Relaxed structures from a DFT study of NH2 adsorbed on Ru(0001) precovered with 6.9 Cl per nm²

They can include metastable forms and reference structures, such as a clean host or a free molecule. Learned potentials proposed many of the starting structures, and made any amorphous part.

A slab (Cl7H2NRu64), relaxed in rev-vdW-DF2 with the first 32 atoms held:
74
Lattice="10.8425 0 0 -5.4212 9.3898 0 0 0 22.5" pbc="T T F"
Ru 0 1.565 6
Ru 2.711 1.565 6
Ru 5.421 1.565 6
Ru 8.132 1.565 6
Ru -1.355 3.912 6
Ru 1.355 3.912 6
Ru 4.066 3.912 6
Ru 6.777 3.912 6
Ru -2.711 6.26 6
Ru 0 6.26 6
Ru 2.711 6.26 6
Ru 5.421 6.26 6
Ru -4.066 8.607 6
Ru -1.355 8.607 6
Ru 1.355 8.607 6
Ru 4.066 8.607 6
Ru 1.355 0.783 8.138
Ru 4.066 0.783 8.138
Ru 6.777 0.783 8.138
Ru 9.487 0.783 8.138
Ru 0 3.13 8.138
Ru 2.711 3.13 8.138
Ru 5.421 3.13 8.138
Ru 8.132 3.13 8.138
Ru -1.355 5.477 8.138
Ru 1.355 5.477 8.138
Ru 4.066 5.477 8.138
Ru 6.777 5.477 8.138
Ru -2.711 7.825 8.138
Ru 0 7.825 8.138
Ru 2.711 7.825 8.138
Ru 5.421 7.825 8.138
Ru 0.002 1.56 10.264
Ru 2.704 1.584 10.296
Ru 5.43 1.57 10.271
Ru 8.146 1.56 10.272
Ru -1.36 3.906 10.267
Ru 1.373 3.901 10.277
Ru 4.062 3.894 10.253
Ru 6.776 3.904 10.27
Ru 2.712 6.239 10.263
Ru -2.706 6.255 10.275
Ru 0.001 6.259 10.274
Ru 5.424 6.254 10.258
Ru -4.058 8.593 10.262
Ru -1.352 8.589 10.277
Ru 1.355 8.611 10.266
Ru 4.07 8.617 10.262
Ru 1.355 0.708 12.312
Ru 4.095 0.764 12.298
Ru 6.769 0.789 12.316
Ru 9.479 0.807 12.347
Ru 0.062 3.11 12.312
Ru 5.379 3.141 12.312
Ru 8.111 3.134 12.328
Ru -1.344 5.476 12.35
Ru 1.346 5.512 12.31
Ru 4.06 5.486 12.308
Ru 6.793 5.457 12.311
Ru -2.74 7.833 12.332
Ru 0.01 7.826 12.34
Ru 2.738 7.815 12.295
Ru 5.399 7.799 12.303
Ru 2.664 3.116 12.578
N 1.15 3.014 14.054
Cl 5.488 0.164 14.29
Cl 7.882 4.64 14.307
Cl 4.031 7.057 14.256
Cl 4.263 3.384 14.413
Cl 0.279 6.104 14.39
Cl -3.44 8.939 14.394
Cl 9.243 1.086 14.64
H 1.095 2.168 14.634
H 1.127 3.836 14.669

A slab (Cl7H2NRu64), relaxed in rev-vdW-DF2 with the first 32 atoms held:
74
Lattice="10.8425 0 0 -5.4212 9.3898 0 0 0 22.5" pbc="T T F"
Ru 0 1.565 6
Ru 2.711 1.565 6
Ru 5.421 1.565 6
Ru 8.132 1.565 6
Ru -1.355 3.912 6
Ru 1.355 3.912 6
Ru 4.066 3.912 6
Ru 6.777 3.912 6
Ru -2.711 6.26 6
Ru 0 6.26 6
Ru 2.711 6.26 6
Ru 5.421 6.26 6
Ru -4.066 8.607 6
Ru -1.355 8.607 6
Ru 1.355 8.607 6
Ru 4.066 8.607 6
Ru 1.355 0.783 8.138
Ru 4.066 0.783 8.138
Ru 6.777 0.783 8.138
Ru 9.487 0.783 8.138
Ru 0 3.13 8.138
Ru 2.711 3.13 8.138
Ru 5.421 3.13 8.138
Ru 8.132 3.13 8.138
Ru -1.355 5.477 8.138
Ru 1.355 5.477 8.138
Ru 4.066 5.477 8.138
Ru 6.777 5.477 8.138
Ru -2.711 7.825 8.138
Ru 0 7.825 8.138
Ru 2.711 7.825 8.138
Ru 5.421 7.825 8.138
Ru 2.717 1.547 10.268
Ru 0.002 1.552 10.254
Ru 5.41 1.56 10.267
Ru 8.144 1.559 10.272
Ru -1.355 3.909 10.263
Ru 1.365 3.907 10.263
Ru 4.074 3.892 10.264
Ru 6.776 3.905 10.271
Ru -2.709 6.238 10.262
Ru -0.001 6.253 10.267
Ru 2.712 6.259 10.268
Ru 5.43 6.26 10.281
Ru -4.065 8.612 10.269
Ru -1.34 8.621 10.294
Ru 1.352 8.596 10.266
Ru 4.067 8.601 10.272
Ru 1.396 0.778 12.333
Ru 6.757 0.755 12.29
Ru 9.52 0.802 12.329
Ru -0.007 3.088 12.301
Ru 5.441 3.138 12.332
Ru 8.101 3.136 12.332
Ru 2.735 3.164 12.303
Ru 4.051 5.435 12.31
Ru -1.335 5.466 12.315
Ru 1.32 5.479 12.32
Ru 6.795 5.483 12.332
Ru -2.737 7.763 12.293
Ru 0.017 7.806 12.333
Ru 2.733 7.824 12.322
Ru 5.383 7.843 12.346
Ru 4.012 0.77 12.532
N 2.528 0.796 14.056
Cl 5.594 0.027 14.303
Cl -0.825 2.119 14.372
Cl 6.704 3.339 14.38
Cl 3.184 4.319 14.383
Cl -0.073 5.794 14.356
Cl -3.553 6.879 14.391
Cl 3.904 7.864 14.397
H 2.52 1.641 14.637
H -2.903 9.362 14.668

A slab (Cl7H2NRu64), relaxed in rev-vdW-DF2 with the first 32 atoms held:
74
Lattice="10.8425 0 0 -5.4212 9.3898 0 0 0 22.5" pbc="T T F"
Ru 0 1.565 6
Ru 2.711 1.565 6
Ru 5.421 1.565 6
Ru 8.132 1.565 6
Ru -1.355 3.912 6
Ru 1.355 3.912 6
Ru 4.066 3.912 6
Ru 6.777 3.912 6
Ru -2.711 6.26 6
Ru 0 6.26 6
Ru 2.711 6.26 6
Ru 5.421 6.26 6
Ru -4.066 8.607 6
Ru -1.355 8.607 6
Ru 1.355 8.607 6
Ru 4.066 8.607 6
Ru 1.355 0.783 8.138
Ru 4.066 0.783 8.138
Ru 6.777 0.783 8.138
Ru 9.487 0.783 8.138
Ru 0 3.13 8.138
Ru 2.711 3.13 8.138
Ru 5.421 3.13 8.138
Ru 8.132 3.13 8.138
Ru -1.355 5.477 8.138
Ru 1.355 5.477 8.138
Ru 4.066 5.477 8.138
Ru 6.777 5.477 8.138
Ru -2.711 7.825 8.138
Ru 0 7.825 8.138
Ru 2.711 7.825 8.138
Ru 5.421 7.825 8.138
Ru 5.42 1.549 10.259
Ru 0 1.565 10.261
Ru 2.726 1.555 10.284
Ru 8.135 1.559 10.275
Ru -1.351 3.91 10.268
Ru 1.363 3.905 10.276
Ru 4.065 3.89 10.271
Ru 6.778 3.902 10.259
Ru -2.701 6.249 10.255
Ru 0.002 6.242 10.273
Ru 2.711 6.257 10.264
Ru 5.427 6.264 10.259
Ru -4.064 8.604 10.259
Ru -1.361 8.631 10.293
Ru 1.363 8.613 10.273
Ru 4.075 8.608 10.269
Ru 9.499 0.737 12.336
Ru 1.415 0.76 12.318
Ru 6.748 0.789 12.318
Ru -0.026 3.135 12.334
Ru 5.423 3.135 12.317
Ru 8.165 3.12 12.316
Ru 2.687 3.18 12.337
Ru -1.386 5.487 12.324
Ru 1.35 5.479 12.324
Ru 4.098 5.472 12.297
Ru 6.755 5.459 12.296
Ru -2.715 7.752 12.303
Ru 0.024 7.809 12.295
Ru 2.703 7.813 12.321
Ru 5.412 7.841 12.322
Ru 4.023 0.762 12.572
N 2.518 0.622 14.05
Cl 5.45 4.819 14.262
Cl 1.357 7.082 14.273
Cl 5.628 1.111 14.395
Cl -1.421 2.892 14.362
Cl -2.101 6.636 14.398
Cl 4.638 8.745 14.4
Cl 2.282 3.668 14.607
H -2.926 9.162 14.624
H 2.498 1.454 14.658

A slab (Cl7H2NRu64), relaxed in rev-vdW-DF2 with the first 32 atoms held:
74
Lattice="10.8425 0 0 -5.4212 9.3898 0 0 0 22.5" pbc="T T F"
Ru 0 1.565 6
Ru 2.711 1.565 6
Ru 5.421 1.565 6
Ru 8.132 1.565 6
Ru -1.355 3.912 6
Ru 1.355 3.912 6
Ru 4.066 3.912 6
Ru 6.777 3.912 6
Ru -2.711 6.26 6
Ru 0 6.26 6
Ru 2.711 6.26 6
Ru 5.421 6.26 6
Ru -4.066 8.607 6
Ru -1.355 8.607 6
Ru 1.355 8.607 6
Ru 4.066 8.607 6
Ru 1.355 0.783 8.138
Ru 4.066 0.783 8.138
Ru 6.777 0.783 8.138
Ru 9.487 0.783 8.138
Ru 0 3.13 8.138
Ru 2.711 3.13 8.138
Ru 5.421 3.13 8.138
Ru 8.132 3.13 8.138
Ru -1.355 5.477 8.138
Ru 1.355 5.477 8.138
Ru 4.066 5.477 8.138
Ru 6.777 5.477 8.138
Ru -2.711 7.825 8.138
Ru 0 7.825 8.138
Ru 2.711 7.825 8.138
Ru 5.421 7.825 8.138
Ru 0.005 1.543 10.256
Ru 2.704 1.549 10.268
Ru 5.432 1.558 10.268
Ru 8.138 1.561 10.269
Ru -1.349 3.906 10.268
Ru 1.353 3.887 10.256
Ru 4.075 3.909 10.252
Ru 6.786 3.912 10.263
Ru -2.709 6.24 10.266
Ru 0.002 6.268 10.271
Ru 2.723 6.258 10.276
Ru 5.428 6.261 10.269
Ru -4.072 8.631 10.298
Ru -1.343 8.61 10.268
Ru 1.363 8.601 10.276
Ru 4.072 8.602 10.268
Ru 6.79 0.735 12.339
Ru 4.014 0.8 12.327
Ru 9.534 0.777 12.307
Ru 0.008 3.143 12.3
Ru 5.455 3.126 12.314
Ru 8.102 3.121 12.322
Ru 2.739 3.176 12.292
Ru -1.352 5.441 12.316
Ru 4.065 5.436 12.32
Ru 1.33 5.455 12.293
Ru 6.753 5.492 12.328
Ru -2.677 7.797 12.287
Ru 2.706 7.825 12.327
Ru 5.42 7.771 12.336
Ru -0.025 7.836 12.351
Ru 1.396 0.795 12.577
N 2.912 0.882 14.062
Cl 0.034 4.523 14.284
Cl -0.215 0.811 14.43
Cl 6.826 2.831 14.351
Cl 3.369 4.264 14.395
Cl 6.047 6.604 14.39
Cl -1.447 7.384 14.369
Cl 1.859 8.679 14.383
H 2.897 1.737 14.628
H 2.951 0.066 14.684

A slab (Cl7Ru64), relaxed in rev-vdW-DF2 with the first 32 atoms held:
71
Lattice="10.8425 0 0 -5.4212 9.3898 0 0 0 22.5" pbc="T T F"
Ru 0 1.565 6
Ru 2.711 1.565 6
Ru 5.421 1.565 6
Ru 8.132 1.565 6
Ru -1.355 3.912 6
Ru 1.355 3.912 6
Ru 4.066 3.912 6
Ru 6.777 3.912 6
Ru -2.711 6.26 6
Ru 0 6.26 6
Ru 2.711 6.26 6
Ru 5.421 6.26 6
Ru -4.066 8.607 6
Ru -1.355 8.607 6
Ru 1.355 8.607 6
Ru 4.066 8.607 6
Ru 1.355 0.783 8.138
Ru 4.066 0.783 8.138
Ru 6.777 0.783 8.138
Ru 9.487 0.783 8.138
Ru 0 3.13 8.138
Ru 2.711 3.13 8.138
Ru 5.421 3.13 8.138
Ru 8.132 3.13 8.138
Ru -1.355 5.477 8.138
Ru 1.355 5.477 8.138
Ru 4.066 5.477 8.138
Ru 6.777 5.477 8.138
Ru -2.711 7.825 8.138
Ru 0 7.825 8.138
Ru 2.711 7.825 8.138
Ru 5.421 7.825 8.138
Ru 0.012 1.57 10.273
Ru 2.716 1.565 10.281
Ru 5.428 1.556 10.268
Ru 8.132 1.564 10.279
Ru -1.354 3.903 10.273
Ru 1.363 3.905 10.281
Ru 4.062 3.906 10.263
Ru 6.786 3.905 10.26
Ru 0.005 6.243 10.271
Ru -2.71 6.258 10.262
Ru 2.711 6.259 10.262
Ru 5.426 6.262 10.261
Ru -4.066 8.606 10.271
Ru -1.364 8.614 10.273
Ru 1.371 8.613 10.279
Ru 4.066 8.603 10.274
Ru 1.357 0.756 12.33
Ru 4.097 0.796 12.338
Ru 6.751 0.787 12.342
Ru 9.493 0.754 12.32
Ru 2.691 3.112 12.341
Ru 5.434 3.147 12.306
Ru 8.156 3.13 12.334
Ru -0.03 3.157 12.347
Ru -1.377 5.496 12.316
Ru 1.382 5.493 12.33
Ru 4.088 5.475 12.31
Ru 6.759 5.466 12.31
Ru -2.703 7.801 12.322
Ru -0.011 7.816 12.291
Ru 2.7 7.787 12.335
Ru 5.426 7.835 12.32
Cl 5.464 4.733 14.256
Cl -1.587 6.951 14.298
Cl 5.439 9.246 14.28
Cl 5.456 0.759 14.379
Cl -1.452 3.066 14.387
Cl 1.969 6.713 14.372
Cl 2.3 2.861 14.605
